| formula | symmetry | functional | remark | alloy formation enthalpy from the I4/mmm parent compounds Nb$_3$Te$_2$ and Nb$_3$Se$_2$ [meV atom⁻¹] |
|---|---|---|---|---|
| Nb3 Se1 Te1 | Fmm2, #42 | PET-MAD-S 1.6 (machine-learned potential) | doubtful: it includes the strain energy of another functional's geometry | -0.048 |